First-principles data

Q: What does DD-PBE0 + transition-state theory with r2SCAN prefactors give for H_i in amorphous InGaZnO4 with a low mass density of 4.75 g/cm³ (168-atom sample no. 8) (remark: a learned potential made the glass; the activation energy is too high, to judge by measurements)?
A: The log10 of the frequency factor D0 for diffusion in cm²/s, charge +1, 100–400 °C is -1.8.